First-principles data

rock-salt zinc monoxide (Fm-3m), substitutional Cd impurity at the Zn site, 1 out of 16
functional: HSE06
theoretical largest energy gap near the Fermi level: 2.332 eV
theoretical energy gap between occupied and unoccupied states: 2.332 eV
lab value: undoped ZnO (adamantine, P63mc): band gap = 3.3 eV (300 K)

Au2Pd3Sn2 (C2/m)
functional: PBEsol
DOS near E_F (about ±0.2 eV): 0.310 states/eV per atom
shear modulus (VRH average): 31.23 GPa
VRH-averaged elastic modulus E: 87.38 GPa
ν (Hill average): 0.399
longitudinal acoustic velocity (polycrystalline average): 3.747 km/s
shear sound speed (polycrystalline): 1.538 km/s

rhombohedral diantimony tritelluride, substitutional Mn impurity at the Sb site, 1 out of 14
functional: HSE06
theoretical largest energy gap near the Fermi level: 0.475 eV
largest local magnetic moment (spin contribution): 4.439 μ_B
lab value: undoped Sb2Te3 (R-3m): band gap = 0.3 eV (300 K)

CsAgBiCl6(100) surface (C2), slab thickness = 10.7 Å
functional: r²SCAN
remark: doubtful: the cells may differ in a second way, such as a distortion that only some of them made, so their differences needn't come from the stated change
E_vac − E_F: 6.3 eV

NbMoPt4 (Pmmm)
functional: r²SCAN
mean atomic volume: 15 Å³/atom

HfVAu4 (P4/mmm)
functional: HSE06
DOS near E_F (about ±0.2 eV): 0.284 states/eV per atom
spin polarization near the Fermi level: 29.97 %
largest local magnetic moment (spin contribution): 2.296 μ_B

hexagonal GeSb4Te7 (P-3m1), Al substituting for Sb (site 2 of 2), 1 in 16
functional: r²SCAN+rVV10
substitution energy: -0.7 eV

SrScAs(100) surface (P4/nmm), slab thickness = 19.1 Å
functional: r²SCAN
DOS near E_F (about ±0.2 eV): 0.756 states/eV per atom

Bi6O8S (R-3)
functional: HSE06
theoretical largest energy gap near the Fermi level: 2.967 eV
theoretical energy gap between occupied and unoccupied states: 2.967 eV

Y3Ag2Al (P-3m1)
functional: PET-OMat-S (machine-learned potential)
mean atomic volume: 24 Å³/atom

HfZr2PtAuNiAl3 (Imm2)
functional: r²SCAN
calculated density: 9.537 g/cm3
mean nearest-neighbor separation: 2.617 Å
a-axis length: 7.878 Å
unit-cell edge length b: 11.63 Å
c: 6.784 Å
average distance d_avg from Pt to the 9 nearest atoms: 2.760 Å

Sc4BiTe2Se (P2/m), substitutional I impurity at the Se site, 1 out of 4
functional: PET-OMat-S (machine-learned potential)
substitution energy: 1.9 eV

Ag4Bi3SbO4S4 (I4mm)
functional: vdW-DF2
remark: doubtful: it includes the strain energy of another functional's geometry
formation energy from the elements: -0.6 eV atom⁻¹

CrRh8 (I4/mmm), neutral Rh vacancy (next to 2 Cr and 10 Rh), simulation box of 27 atoms
functional: LDA
DOS near E_F (about ±0.4 eV): 1.216 states/eV per atom

tetragonal AISe, substitutional Si impurity at the In site, 1 out of 10
functional: r²SCAN
remark: doubtful
substitution energy: 1.8 eV

Sc3AsS2 (P-3m1), substitutional Sb impurity at the As site, 1 out of 4
functional: HSE06
substitution energy: 1.5 eV

IrSF (R3m), I substituting for S, 1 in 16
functional: r²SCAN+D3(BJ)
total spin moment m_s of the cell: 1 μ_B
largest local magnetic moment (spin contribution): 0.163 μ_B

BaSrNCl(11-20) surface (R3m), slab thickness = 11.8 Å
functional: r²SCAN+D4+SOC
specific surface energy: 0.7 J/m^2

BaCoSi2(100) surface (Pmmn), slab thickness = 9.7 Å
functional: LDA
remark: doubtful: it includes the strain energy of another functional's geometry
specific surface energy: 1.4 J/m^2

Hf5Ge3 (P6_3/mcm)
functional: rev-vdW-DF2
DOS near E_F (about ±0.4 eV): 0.490 states/eV per atom

FeTi2O5 (Cmcm), neutral Fe vacancy, 48-atom cell
functional: r²SCAN
total spin moment m_s of the cell: 22 μ_B
largest local magnetic moment (spin contribution): 3.754 μ_B

AcZnAsO (P4/nmm)
functional: BEEF-vdW
theoretical band gap E_g: 0.4 eV

Na4Cd4AsP3 (P-43m)
functional: PET-MAD-S 1.6 (machine-learned potential)
shear modulus (VRH average): 29.69 GPa
VRH-averaged elastic modulus E: 73.71 GPa
Γ-point frequency of the computational cell's topmost phonon branch: 274.4 1/cm
excess enthalpy over a mechanical mixture of F-43m NaCdAs and F-43m NaCdP: 1.737 meV per atom
ν (Hill average): 0.241
longitudinal acoustic velocity (polycrystalline average): 4.409 km/s

magnesium diiodide (P3m1)
functional: evGW0@r²SCAN
theoretical E_g^dir: 5.926 eV

BaSiTe3(100) surface (P-1), slab thickness = 5.6 Å
functional: PBEsol+D3(BJ)
electron affinity χ: 3.6 eV

TaFe2Al (P4/mmm)
functional: HSEsol
theoretical energy gap between occupied and unoccupied states: 0.000 eV

GaAl6PAs6 (R3m), neutral Al vacancy (site 3 of 6), 42-atom supercell, elemental reference states
functional: HSE06
remark: doubtful: it includes the strain energy of another functional's geometry
formation energy: 5.1 eV

PtSbAs (P2_13)
functional: MN15-L
remark: doubtful: the gap is so narrow that the bands may be crossed or inverted
theoretical band gap E_g: 0.1 eV

Sr2PtH4 (I4/mmm), Co substituting for Pt, 1 in 5
functional: HSE12s
remark: doubtful: the cell isn't fully relaxed
theoretical largest energy gap near the Fermi level: 1.420 eV
theoretical energy gap between occupied and unoccupied states: 0.000 eV
total spin moment m_s of the cell: 1.5 μ_B
largest local magnetic moment (spin contribution): 1.562 μ_B

CaIn2Bi2 (P63/mmc), (10-10) surface, 8.0 Å film
functional: PET-OMAD-S (machine-learned potential)
specific surface energy: 0.6 J/m^2

TiCr2 (Fd-3m), Si substituting for Ti, 1 in 8
functional: LDA
DOS near E_F (about ±0.4 eV): 0.727 states/eV per atom

Y2Pt5Si2 (P4/mmm), substitutional Ca impurity at the Y site (12-fold site), 1 out of 8
functional: r²SCAN
a-axis length: 4.143 Å
c: 8.968 Å
mean dopant-site bond length (CN = 12): 2.953 Å
relative change in volume per atom: -0.182 %